Simulation summary

Crystal  Space group  Case  Functional  Calculated minimum vertical band gap [eV]
PtK₂S₂  Immm  under biaxial strain of +2% in the (010) plane  HSE06 hybrid DFT  3.017